With r²SCAN+rVV10, we obtain for H-covered Nb(110) at a coverage of 13.0 H atoms/nm², starting from the clean surface (0.92 nm^2 surface supercell) (remark: from a provisional projection) a mean ICOHP of the intact back bonds to Nb before the modification (surface Nb bonded to 3 H of the added atoms) of -2.13 eV and a mean ICOHP of the intact back bonds to Nb after the modification (surface Nb bonded to 3 H of the added atoms) of -1.85 eV.